AlGd, (110) film, thickness of about 8 Å, with substitution of the outermost Al by Ga / r²SCAN / workfunction 3.45 eV
AuS4V2 (110) surface in Imm2, No. 44, film thickness 6.1 Å / r2SCAN+SOC (remark: doubtful: it includes the strain energy of another functional's geometry) / E_surf 0.97 J m-2